At the r2SCAN meta-GGA level, CuGePS in Pca21 shows a r2SCAN high-frequency relative permittivity of 11.73.